DFT results

orthorhombic In2Al2PAs3 (No. 25) was studied in PET-MAD-S 1.6 (machine-learned potential), where its enthalpy of formation equals -0.49 eV atom⁻¹. Within DFT-r2SCAN, rutile (TiO2) (remark: doubtful: it includes the strain energy of another functional's geometry) is found to have an enthalpy of formation of -3.36 eV atom⁻¹. Measurements on it find a formation enthalpy of -912 kJ/mol, or -3.15 eV/atom (rutile, 298 K). tetragonal Cd4SeTe3 (No. 115) was studied in DFT-PBEsol, where its enthalpy of formation equals -0.41 eV atom⁻¹. monoclinic ScTaO4 (No. 4) was studied in DFT (LDA) (remark: doubtful: it includes the strain energy of another functional's geometry), where its enthalpy of formation equals -3.60 eV atom⁻¹. Within DFT-r2SCAN, monoclinic RhCoNi2 (No. 12) (remark: doubtful: it includes the strain energy of another functional's geometry) is found to have an enthalpy of formation of 0.03 eV atom⁻¹. Within DFT-PBE, orthorhombic Au3Ga3Sb2 (No. 25) is found to have an enthalpy of formation of -0.07 eV atom⁻¹. orthorhombic Sn2GeSi5 (No. 35) was studied in rSCAN (remark: doubtful: it includes the strain energy of another functional's geometry), where its enthalpy of formation equals 0.12 eV atom⁻¹. Within PET-OMat-S (machine-learned potential), Pt2AgZn (P4/mmm) is found to have an enthalpy of formation of -0.30 eV atom⁻¹.